{"formula": "amorphous In-Ga-Zn-O (In:Ga:Zn = 1:1:4)", "case": "O atom (bonded to 1 In, 1 Ga and 1 Zn at 1.83 to 2.09 Å), defect-free, melt-quenched sample 6", "xc": "HSE06 on r2SCAN geometries", "remark": "such values missed their lab check; a learned potential made the glass", "oxygen-17 quadrupolar coupling C_Q [MHz]": 5.68}
{"formula": "amorphous In-Ga-Zn-O (In:Ga:Zn = 10:1:1)", "case": "O atom (bonded to 4 In; 3.37 Å from the defect) at an O vacancy holding two H (charge +2; as one H on metal and a hydroxyl; the missing O was bonded to 3 In and 1 Ga; nearest metals Ga at 1.8 Å, In at 2.2 Å, In at 2.5 Å, In at 2.8 Å and In at 3.6 Å)", "xc": "LAK on r2SCAN geometries", "remark": "such values missed their lab check; a learned potential made the glass; includes a lasting rearrangement of the glass", "oxygen-17 quadrupolar coupling C_Q [MHz]": 0.45}
{"formula": "amorphous InGaO_x (In/Ga = 1/1)", "case": "O atom (bonded to 2 In and 1 Ga; to 3 In and 1 Ga without the defect; 3.85 Å from the defect) at interstitial H (charge -1; as H on metal; nearest metals Ga at 1.6 Å, In at 2.0 Å, Ga at 2.7 Å, In at 2.7 Å and Ga at 3.3 Å)", "xc": "r²SCAN", "remark": "such values missed their lab check; a learned potential made the glass; usually not the lowest form at this charge", "oxygen-17 quadrupolar coupling C_Q [MHz]": 4.63, "quadrupolar asymmetry parameter ηQ": 0.14}
{"formula": "amorphous GaZnO_x (Ga/Zn = 5/1)", "case": "O atom (bonded to 2 Ga and 1 Zn; 2.84 Å from the defect) at interstitial H (charge -1; as H on metal; nearest metals Zn at 1.7 Å, Ga at 1.7 Å, Zn at 2.8 Å, Ga at 3.1 Å and Ga at 3.1 Å)", "xc": "HSE06 on r2SCAN geometries", "remark": "such values missed their lab check; a learned potential made the glass; usually not the lowest form at this charge", "oxygen-17 quadrupolar coupling C_Q [MHz]": 6.26}
{"formula": "amorphous In-Ga-Zn-O (In:Ga:Zn = 1:4:1)", "case": "O atom (bonded to 3 Ga; 3.06 Å from the defect) at an O vacancy holding one H (charge -1; as H on metal; the missing O was bonded to 3 Ga; nearest metals Ga at 1.7 Å, Ga at 1.7 Å, Ga at 1.7 Å, Ga at 3.5 Å and Ga at 3.7 Å)", "xc": "LAK on r2SCAN geometries", "remark": "such values missed their lab check; a learned potential made the glass; metals trap two of the electrons, and in HSE06 such forms are almost never as stable as charge +1; the sign means little, as η is near 1", "oxygen-17 quadrupolar coupling C_Q [MHz]": 4.67}
{"formula": "amorphous InZnO_x (In/Zn = 5/1)", "case": "O atom (bonded to 3 In and 1 Zn; 2.86 Å from the defect) at interstitial H (charge -1; as H on metal; nearest metals Zn at 1.7 Å, In at 1.9 Å, In at 2.3 Å, In at 3.1 Å and In at 3.4 Å)", "xc": "LAK on r2SCAN geometries", "remark": "such values missed their lab check; a learned potential made the glass; usually not the lowest form at this charge", "oxygen-17 quadrupolar coupling C_Q [MHz]": 1.30}
{"formula": "amorphous InZnO_x (In/Zn = 1/2)", "case": "O atom (neighbours In at 2.05 Å (which has 5 O), Zn at 2.07 Å (5 O), In at 2.07 Å (6 O), Zn at 2.31 Å (4 O); 2.65 Å from the defect) at interstitial H (charge -1; as H on metal; nearest metals Zn at 1.7 Å, Zn at 1.8 Å, In at 2.9 Å, Zn at 3.0 Å and Zn at 3.2 Å)", "xc": "LAK on r2SCAN geometries", "remark": "such values missed their lab check; a learned potential made the glass; usually not the lowest form at this charge", "oxygen-17 quadrupolar coupling C_Q [MHz]": -2.22, "quadrupolar asymmetry parameter ηQ": 0.83}
{"formula": "amorphous Ga-Zn oxide (Ga:Zn = 1:2)", "case": "O atom (bonded to 1 Ga and 2 Zn at 1.82 to 1.98 Å), defect-free, quenched sample 7", "xc": "r²SCAN", "remark": "such values missed their lab check; a learned potential made the glass; the sign means little, as η is near 1", "oxygen-17 quadrupolar coupling C_Q [MHz]": 4.87, "quadrupolar asymmetry parameter ηQ": 0.91}
{"formula": "amorphous In-Ga-Zn oxide (In:Ga:Zn = 3:1:2)", "case": "O atom (bonded to 1 Ga and 3 Zn; 3.72 Å from the defect) at an O vacancy holding one H (charge -1; as H on metal; the missing O was bonded to 3 In; nearest metals In at 1.9 Å, In at 2.2 Å, In at 2.2 Å, Zn at 3.5 Å and Zn at 3.5 Å)", "xc": "r²SCAN", "remark": "such values missed their lab check; a learned potential made the glass; it may ionize in a larger cell; metals trap two of the electrons, and in HSE06 such forms are almost never as stable as charge +1; includes a lasting rearrangement of the glass", "oxygen-17 quadrupolar coupling C_Q [MHz]": 3.89, "quadrupolar asymmetry parameter ηQ": 0.69}
{"formula": "amorphous In-Ga-Zn-O (In:Ga:Zn = 5:1:6)", "case": "O atom (bonded to 2 In and 2 Zn; 2.96 Å from the defect) at an O vacancy holding two H (charge 0; as two H on metals; the missing O was bonded to 1 In and 2 Zn; nearest metals Zn at 1.9 Å, In at 2.1 Å, Zn at 2.1 Å, Zn at 2.8 Å and Zn at 3.0 Å)", "xc": "LAK on r2SCAN geometries", "remark": "such values missed their lab check; a learned potential made the glass; includes a lasting rearrangement of the glass", "oxygen-17 quadrupolar coupling C_Q [MHz]": 3.84}
{"formula": "amorphous GaZnO_x (Ga/Zn = 2/1)", "case": "O atom (bonded to 2 Ga and 1 Zn; 3.39 Å from the defect) at an O vacancy holding one H (charge -1; as H on metal; the missing O was bonded to 3 Ga; nearest metals Ga at 1.2 Å, Ga at 1.8 Å, Ga at 2.8 Å, Ga at 2.9 Å and Zn at 3.5 Å)", "xc": "r²SCAN", "remark": "such values missed their lab check; a learned potential made the glass; metals trap two of the electrons", "oxygen-17 quadrupolar coupling C_Q [MHz]": 5.56, "quadrupolar asymmetry parameter ηQ": 0.40}
{"formula": "amorphous In-Ga-Zn-O (In:Ga:Zn = 4:1:1)", "case": "O atom (bonded to 2 In and 1 Zn at 1.85 to 2.23 Å), defect-free, melt-quenched sample 7", "xc": "r²SCAN", "remark": "such values missed their lab check; a learned potential made the glass", "oxygen-17 quadrupolar coupling C_Q [MHz]": 4.12, "quadrupolar asymmetry parameter ηQ": 0.26}
{"formula": "amorphous InGaO_x (In/Ga = 1/2)", "case": "O atom (bonded to 3 Ga; 3.87 Å from the defect) at an O vacancy (charge 0; the missing O was bonded to 1 In and 2 Ga; nearest metals In at 1.6 Å, Ga at 1.7 Å, Ga at 2.4 Å, Ga at 3.2 Å and Ga at 3.7 Å)", "xc": "r²SCAN", "remark": "such values missed their lab check; a learned potential made the glass", "oxygen-17 quadrupolar coupling C_Q [MHz]": 6.66, "quadrupolar asymmetry parameter ηQ": 0.23}
{"formula": "Ga2O3 in the amorphous phase", "case": "O atom (bonded to 3 Ga; 3.89 Å from the defect) at an O vacancy holding one H (charge -1; as H on metal; the missing O was bonded to 3 Ga; nearest metals Ga at 1.5 Å, Ga at 1.7 Å, Ga at 2.0 Å, Ga at 3.1 Å and Ga at 3.3 Å)", "xc": "r²SCAN", "remark": "such values missed their lab check; a learned potential made the glass; metals trap two of the electrons", "oxygen-17 quadrupolar coupling C_Q [MHz]": 6.28, "quadrupolar asymmetry parameter ηQ": 0.46}
{"formula": "amorphous In-Ga-Zn-O (In:Ga:Zn = 3:1:1)", "case": "O atom (bonded to 1 In and 2 Ga; 3.76 Å from the defect) at an O vacancy (charge +2; the missing O was bonded to 4 In; nearest metals In at 2.2 Å, In at 2.5 Å, In at 2.6 Å, In at 2.7 Å and In at 3.1 Å)", "xc": "LAK on r2SCAN geometries", "remark": "such values missed their lab check; a learned potential made the glass", "oxygen-17 quadrupolar coupling C_Q [MHz]": 4.75}
{"formula": "amorphous GaZnO_x (Ga/Zn = 1/5)", "case": "O atom (bonded to 1 Ga and 3 Zn at 1.88 to 2.12 Å), defect-free, melt-quenched sample 5", "xc": "HSE06 on r2SCAN geometries", "remark": "such values missed their lab check; a learned potential made the glass", "oxygen-17 quadrupolar coupling C_Q [MHz]": 1.86}
{"formula": "amorphous In-Ga oxide (In:Ga = 3:1)", "case": "O atom (bonded to 3 In and 1 Ga; 2.90 Å from the defect) at interstitial H (charge -1; as H on metal; nearest metals In at 1.8 Å, In at 2.0 Å, Ga at 2.9 Å, In at 3.1 Å and In at 3.3 Å)", "xc": "r²SCAN", "remark": "such values missed their lab check; a learned potential made the glass; usually not the lowest form at this charge", "oxygen-17 quadrupolar coupling C_Q [MHz]": 2.11, "quadrupolar asymmetry parameter ηQ": 0.81}
{"formula": "amorphous In-Ga-Zn-O (In:Ga:Zn = 2:3:1)", "case": "O atom (neighbours Ga at 1.84 Å (which has 4 O), Ga at 1.85 Å (4 O), In at 2.25 Å (6 O); 2.57 Å from the defect) at interstitial H (charge -1; as H on metal; nearest metals Ga at 1.5 Å, Ga at 2.4 Å, Ga at 2.8 Å, Ga at 3.1 Å and Ga at 3.3 Å)", "xc": "r²SCAN", "remark": "such values missed their lab check; a learned potential made the glass; usually not the lowest form at this charge; includes a lasting rearrangement of the glass", "oxygen-17 quadrupolar coupling C_Q [MHz]": 4.60, "quadrupolar asymmetry parameter ηQ": 0.56}
{"formula": "amorphous GaZnO_x (Ga/Zn = 1/1)", "case": "O atom (bonded to 1 Ga and 2 Zn at 1.80 to 1.95 Å) (the 2nd highest in coupling of 3 such), defect-free, melt-quenched sample 6", "xc": "HSE06 on r2SCAN geometries", "remark": "such values missed their lab check; a learned potential made the glass", "oxygen-17 quadrupolar coupling C_Q [MHz]": 4.91}
{"formula": "amorphous In-Zn oxide (In:Zn = 1:1)", "case": "O atom (bonded to 2 In and 2 Zn; 3.11 Å from the defect) at an O vacancy holding one H (charge +1; as H on metal; the missing O was bonded to 1 In and 2 Zn; nearest metals Zn at 1.7 Å, Zn at 1.9 Å, In at 2.2 Å, Zn at 3.3 Å and Zn at 3.5 Å)", "xc": "r²SCAN", "remark": "such values missed their lab check; a learned potential made the glass", "oxygen-17 quadrupolar coupling C_Q [MHz]": 1.24, "quadrupolar asymmetry parameter ηQ": 0.58}
{"formula": "amorphous In-Ga-Zn oxide (In:Ga:Zn = 2:1:1)", "case": "O atom (bonded to 2 In, 1 Ga and 1 Zn; to 3 In without the defect; 3.93 Å from the defect) at an O vacancy (charge 0; the missing O was bonded to 3 In and 1 Zn; nearest metals In at 1.8 Å, Zn at 2.1 Å, In at 2.3 Å, In at 2.3 Å and Ga at 3.3 Å)", "xc": "r²SCAN", "remark": "such values missed their lab check; a learned potential made the glass", "oxygen-17 quadrupolar coupling C_Q [MHz]": 2.62, "quadrupolar asymmetry parameter ηQ": 0.55}
{"formula": "amorphous In-Ga-Zn oxide (In:Ga:Zn = 1:3:6)", "case": "O atom (bonded to 2 Ga and 2 Zn; 3.38 Å from the defect) at an O vacancy (charge +2; the missing O was bonded to 2 Ga and 1 Zn; nearest metals Ga at 1.6 Å, Ga at 2.0 Å, Zn at 2.4 Å, Ga at 3.3 Å and Zn at 3.3 Å)", "xc": "r²SCAN", "remark": "such values missed their lab check; a learned potential made the glass; includes a lasting rearrangement of the glass", "oxygen-17 quadrupolar coupling C_Q [MHz]": 1.63, "quadrupolar asymmetry parameter ηQ": 0.87}
{"formula": "amorphous In-Ga-Zn-O (In:Ga:Zn = 3:2:1)", "case": "O atom (bonded to 2 In and 1 Ga; 2.63 Å from the defect) at an O vacancy with two H 2.1 and 4.1 Å away (charge +2; as one H on metal and a hydroxyl; the missing O was bonded to 1 In and 2 Ga; the metals nearest to the vacant site are Ga at 2.4 Å, In at 2.5 Å, Ga at 2.6 Å, In at 3.2 Å and In at 3.3 Å)", "xc": "HSE06 on r2SCAN geometries", "remark": "such values missed their lab check; a learned potential made the glass", "oxygen-17 quadrupolar coupling C_Q [MHz]": 5.65}
{"formula": "In2O3 in the amorphous phase", "case": "O atom (bonded to 3 In; 2.75 Å from the defect) at an O vacancy holding two H (charge +2; as one H on metal and a hydroxyl; the missing O was bonded to 4 In; nearest metals In at 2.1 Å, In at 2.1 Å, In at 2.4 Å, In at 2.6 Å and In at 3.5 Å)", "xc": "LAK on r2SCAN geometries", "remark": "such values missed their lab check; a learned potential made the glass", "oxygen-17 quadrupolar coupling C_Q [MHz]": 4.45}